DFT-r2SCAN gives Sr6Ag2Al (space group Fmmm) a modulus of rigidity (G) of 13.3 GPa, a modulus of elasticity in tension of 32.7 GPa, a negative ratio of transverse to axial strain of 0.23, a calculated density of 3.70 g/cm^3, a bulk modulus (K) of 20.3 GPa and an elastic anisotropy index Aᵁ of 0.20. DFT-r2SCAN gives Co2Ga (space group I4/mmm) a modulus of rigidity (G) of 64.0 GPa, a modulus of elasticity in tension of 170 GPa, a negative ratio of transverse to axial strain of 0.32, a calculated density of 8.85 g/cm^3, a bulk modulus (K) of 158 GPa and an elastic anisotropy index Aᵁ of 3.2. DFT-r2SCAN gives LaP5 (space group P21/m) a modulus of rigidity (G) of 27.2 GPa, a modulus of elasticity in tension of 68.9 GPa, a negative ratio of transverse to axial strain of 0.26, a calculated density of 3.67 g/cm^3, a bulk modulus (K) of 33.4 GPa and an elastic anisotropy index Aᵁ of 3.9. DFT-r2SCAN gives HfV2Mo (space group Immm) a modulus of rigidity (G) of 61.8 GPa, a modulus of elasticity in tension of 160 GPa, a negative ratio of transverse to axial strain of 0.29, a calculated density of 9.51 g/cm^3, a bulk modulus (K) of 127 GPa and an elastic anisotropy index Aᵁ of 0.18. DFT-r2SCAN predicts that Y5Pd4Al (space group P4/mmm) has a modulus of rigidity (G) of 34.7 GPa, a modulus of elasticity in tension of 92.1 GPa, a negative ratio of transverse to axial strain of 0.33, a calculated density of 6.81 g/cm^3, a bulk modulus (K) of 88.4 GPa and an elastic anisotropy index Aᵁ of 0.01. DFT-r2SCAN gives LaRh6SiAs3 (space group P-6m2) a modulus of rigidity (G) of 73.4 GPa, a modulus of elasticity in tension of 196 GPa, a negative ratio of transverse to axial strain of 0.33, a calculated density of 9.78 g/cm^3, a bulk modulus (K) of 195 GPa and an elastic anisotropy index Aᵁ of 0.14. DFT-r2SCAN predicts that Y3PdZn2 (space group P4/mmm) has a modulus of rigidity (G) of 36.4 GPa, a modulus of elasticity in tension of 93.9 GPa, a negative ratio of transverse to axial strain of 0.29, a calculated density of 6.30 g/cm^3, a bulk modulus (K) of 73.9 GPa and an elastic anisotropy index Aᵁ of 0.11. DFT-r2SCAN predicts that Ba3Dy2O5Cl2 (space group I4/mmm) has a modulus of rigidity (G) of 34.7 GPa, a modulus of elasticity in tension of 89.8 GPa, a negative ratio of transverse to axial strain of 0.29, a calculated density of 6.05 g/cm^3, a bulk modulus (K) of 70.7 GPa and an elastic anisotropy index Aᵁ of 0.71. r2SCAN+U predicts that double perovskite CaFeTi2O6 has a modulus of rigidity (G) of 114 GPa, a modulus of elasticity in tension of 289 GPa, a negative ratio of transverse to axial strain of 0.27, a calculated density of 4.49 g/cm^3, a bulk modulus (K) of 208 GPa and an elastic anisotropy index Aᵁ of 0.03. DFT-r2SCAN gives Zr2Ru5AlB2 (space group P4/mbm) a modulus of rigidity (G) of 126 GPa, a modulus of elasticity in tension of 321 GPa, a negative ratio of transverse to axial strain of 0.28, a calculated density of 9.19 g/cm^3, a bulk modulus (K) of 241 GPa and an elastic anisotropy index Aᵁ of 0.06. r2SCAN+rVV10 gives C4H3KN2O2S (space group P2/c) a modulus of rigidity (G) of 11.8 GPa, a modulus of elasticity in tension of 30.8 GPa, a negative ratio of transverse to axial strain of 0.30, a calculated density of 2.00 g/cm^3, a bulk modulus (K) of 23.3 GPa and an elastic anisotropy index Aᵁ of 2.0. r2SCAN+U+rVV10 gives MnH10C8O12 (space group P-1) a modulus of rigidity (G) of 16.6 GPa, a modulus of elasticity in tension of 42.5 GPa, a negative ratio of transverse to axial strain of 0.28, a calculated density of 2.06 g/cm^3, a bulk modulus (K) of 22.5 GPa and an elastic anisotropy index Aᵁ of 5.4. r2SCAN+U predicts that CaFeV(P2O7)2 (space group P1) has a modulus of rigidity (G) of 43.3 GPa, a modulus of elasticity in tension of 107 GPa, a negative ratio of transverse to axial strain of 0.23, a calculated density of 3.12 g/cm^3, a bulk modulus (K) of 61.6 GPa and an elastic anisotropy index Aᵁ of 0.88. r2SCAN+U gives SrZnV(PO4)2 (space group P-1) a modulus of rigidity (G) of 44.9 GPa, a modulus of elasticity in tension of 115 GPa, a negative ratio of transverse to axial strain of 0.29, a calculated density of 4.16 g/cm^3, a bulk modulus (K) of 86.7 GPa and an elastic anisotropy index Aᵁ of 0.66. r2SCAN+rVV10 predicts that La6SiAs2S3 (space group C2/m) has a modulus of rigidity (G) of 43.8 GPa, a modulus of elasticity in tension of 110 GPa, a negative ratio of transverse to axial strain of 0.26, a calculated density of 5.55 g/cm^3, a bulk modulus (K) of 75.0 GPa and an elastic anisotropy index Aᵁ of 1.1. DFT-r2SCAN gives Rh5PtZn6 (space group Cmmm) a modulus of rigidity (G) of 83.5 GPa, a modulus of elasticity in tension of 219 GPa, a negative ratio of transverse to axial strain of 0.31, a calculated density of 11.4 g/cm^3, a bulk modulus (K) of 197 GPa and an elastic anisotropy index Aᵁ of 0.66. r2SCAN+U+rVV10 gives GaCrF3 (space group P-1) a modulus of rigidity (G) of 10.0 GPa, a modulus of elasticity in tension of 24.2 GPa, a negative ratio of transverse to axial strain of 0.21, a calculated density of 3.99 g/cm^3, a bulk modulus (K) of 7.9 GPa and an elastic anisotropy index Aᵁ of 9.3. DFT-r2SCAN gives CaMnSi (space group P4/nmm) a modulus of rigidity (G) of 45.5 GPa, a modulus of elasticity in tension of 108 GPa, a negative ratio of transverse to axial strain of 0.19, a calculated density of 3.29 g/cm^3, a bulk modulus (K) of 58.2 GPa and an elastic anisotropy index Aᵁ of 0.32. DFT-r2SCAN predicts that SrPdF4 (space group I4/mcm) has a modulus of rigidity (G) of 24.1 GPa, a modulus of elasticity in tension of 65.1 GPa, a negative ratio of transverse to axial strain of 0.35, a calculated density of 4.95 g/cm^3, a bulk modulus (K) of 72.8 GPa and an elastic anisotropy index Aᵁ of 0.60. Measurements on it find a density of 5 g/cm³ (KBrF4 type, X-ray). DFT-r2SCAN gives Sr2CrPd3As4 (space group P-4m2) a modulus of rigidity (G) of 28.1 GPa, a modulus of elasticity in tension of 76.1 GPa, a negative ratio of transverse to axial strain of 0.35, a calculated density of 6.98 g/cm^3, a bulk modulus (K) of 86.5 GPa and an elastic anisotropy index Aᵁ of 0.43. r2SCAN+rVV10 predicts that Mg2Al2Te5 (space group P-3m1) has a modulus of rigidity (G) of 17.8 GPa, a modulus of elasticity in tension of 45.0 GPa, a negative ratio of transverse to axial strain of 0.26, a calculated density of 4.58 g/cm^3, a bulk modulus (K) of 30.3 GPa and an elastic anisotropy index Aᵁ of 0.74. r2SCAN+rVV10 gives C13H11N3O (space group P-1) a modulus of rigidity (G) of 5.9 GPa, a modulus of elasticity in tension of 15.5 GPa, a negative ratio of transverse to axial strain of 0.31, a calculated density of 1.43 g/cm^3, a bulk modulus (K) of 11.7 GPa and an elastic anisotropy index Aᵁ of 5.1. r2SCAN+rVV10 gives C12H22N2O2S2 (space group P-1) a modulus of rigidity (G) of 7.0 GPa, a modulus of elasticity in tension of 18.2 GPa, a negative ratio of transverse to axial strain of 0.29, a calculated density of 1.44 g/cm^3, a bulk modulus (K) of 13.7 GPa and an elastic anisotropy index Aᵁ of 3.6. DFT-r2SCAN predicts that W8Cr (space group I4/mmm) has a modulus of rigidity (G) of 156 GPa, a modulus of elasticity in tension of 401 GPa, a negative ratio of transverse to axial strain of 0.29, a calculated density of 18.2 g/cm^3, a bulk modulus (K) of 312 GPa and an elastic anisotropy index Aᵁ of 0.03. DFT-r2SCAN predicts that Sr4Au2N (space group I4/mmm) has a modulus of rigidity (G) of 18.6 GPa, a modulus of elasticity in tension of 48.2 GPa, a negative ratio of transverse to axial strain of 0.30, a calculated density of 6.11 g/cm^3, a bulk modulus (K) of 39.9 GPa and an elastic anisotropy index Aᵁ of 0.44. DFT-r2SCAN gives V2CoIr9 (space group P4/mmm) a modulus of rigidity (G) of 208 GPa, a modulus of elasticity in tension of 515 GPa, a negative ratio of transverse to axial strain of 0.24, a calculated density of 19 g/cm^3, a bulk modulus (K) of 333 GPa and an elastic anisotropy index Aᵁ of 0.33. DFT-r2SCAN gives Sr2ZnSi2 (space group C2/m) a modulus of rigidity (G) of 36.1 GPa, a modulus of elasticity in tension of 86.5 GPa, a negative ratio of transverse to axial strain of 0.20, a calculated density of 3.87 g/cm^3, a bulk modulus (K) of 46.9 GPa and an elastic anisotropy index Aᵁ of 0.38. DFT-r2SCAN gives InAl7N8 (space group Cm) a modulus of rigidity (G) of 117 GPa, a modulus of elasticity in tension of 293 GPa, a negative ratio of transverse to axial strain of 0.25, a calculated density of 3.92 g/cm^3, a bulk modulus (K) of 199 GPa and an elastic anisotropy index Aᵁ of 0.04. DFT-r2SCAN predicts that LaMg2Pt2 (space group I4/mmm) has a modulus of rigidity (G) of 23.3 GPa, a modulus of elasticity in tension of 64.4 GPa, a negative ratio of transverse to axial strain of 0.38, a calculated density of 9.09 g/cm^3, a bulk modulus (K) of 90.9 GPa and an elastic anisotropy index Aᵁ of 0.48. r2SCAN+rVV10 predicts that C32H30Ag2N4O8 (space group P-1) has a modulus of rigidity (G) of 11.6 GPa, a modulus of elasticity in tension of 30.3 GPa, a negative ratio of transverse to axial strain of 0.31, a calculated density of 1.97 g/cm^3, a bulk modulus (K) of 18.3 GPa and an elastic anisotropy index Aᵁ of 9.5. r2SCAN+rVV10 gives NpH3CPO5 (space group P-1) a modulus of rigidity (G) of 16.2 GPa, a modulus of elasticity in tension of 40.6 GPa, a negative ratio of transverse to axial strain of 0.25, a calculated density of 4.21 g/cm^3, a bulk modulus (K) of 7.7 GPa and an elastic anisotropy index Aᵁ of 17. DFT-r2SCAN predicts that CuSiAsS (space group R3m) has a modulus of rigidity (G) of 45.4 GPa, a modulus of elasticity in tension of 116 GPa, a negative ratio of transverse to axial strain of 0.27, a calculated density of 4.34 g/cm^3, a bulk modulus (K) of 84.5 GPa and an elastic anisotropy index Aᵁ of 0.56.